Calculated properties

Task: estimate the Boltzmann equation in PET-MAD, on a structure that the potential relaxed and DFT didn't result for ordered Cd0.25Zn0.75Se (space group I-42m) (temperature: 300).
Answer: orientationally averaged κ_ph at T = 300 K from the BTE with MLIP force constants 8.51 W/(m·K), maximum directional lattice thermal conductivity κ_lat at T = 300 K (BTE with MLIP force constants) 8.79 W/(m·K), lattice thermal conductivity along the least conductive direction at 300 K (BTE, machine-learned potential) 7.95 W/(m·K), lattice thermal conductivity anisotropy ratio κ_max/κ_min at 300 K (BTE, machine-learned potential) 1.11, mean phonon thermal conductivity κ_ph at 300 K for isotopically pure material (Boltzmann transport, machine-learned force field) 8.77 W/(m·K) and mean frequency-normalised phonon linewidth at 300 K from MLIP-based Boltzmann transport 1.23 %

Task: estimate the r2SCAN result for Bi2O2(SO4) (space group C2/c).
Answer: magnetic moment per atom 0.00 μ_B/atom

Task: estimate the Meep, on r²SCAN result for Gd2Co5B4 (space group Fmmm).
Answer: dense-line contrast of the mask 96.8 % and mask ΔBF between two pitches 5.4 nm

Q: What does HSE06, on the structure from r²SCAN+U give for Li2NiMn(PO4)2 (space group Pmc2_1)?
A: The high-frequency dielectric constant is 2.91.

Task: estimate the HSE06 result for Li2MgCdP2 (space group P-4m2).
Answer: heat of formation -0.70 eV per atom

Task: estimate the r²SCAN+U result for spinel disodium tungstate.
Answer: heat of formation -2.28 eV per atom
As measured, it has a formation enthalpy of -370.2 kcal/mol (298 K).

Task: estimate the r2SCAN result for EuGd3S4 (space group Pmmm).
Answer: mass density 6.95 g/cc, E_compound − E_competing phases 8 meV atom⁻¹, cohesive energy E_c 5.57 eV per atom and density of states at the Fermi level 0.45 per eV per atom

Task: estimate the r2SCAN result for ZnAs (zinc monoarsenide) (space group Pbca) (remark: without LO-TO splitting).
Answer: highest-frequency Γ mode without LO–TO splitting 260 cm-1